Formula & Space group & System & Functional & Result \\
\hline
BeHg4Se5 & I-4 & -1.6% biaxial strain in the (100) plane & PET-OMat-S (machine-learned potential) & elastic strain energy 2.528 meV atom⁻¹; ⟨σ∥⟩ (tension positive) -0.938 GPa \\
GaY2Sc2Sb5 & No. 166 & - & r2SCAN+SOC & density of states within about 0.2 eV of the Fermi energy 0.452 states/eV per atom \\
Zn3MnTe4 & No. 160 & parallel spin alignment & PBEsol & maximum spin magnetic moment on a single atom 4.142 μB \\
C10H10Cl2CdN6O2 & No. 2 & at 3 GPa & rVV10 & lowest zone-center optical phonon frequency (negative if imaginary) 28.25 cm-1 \\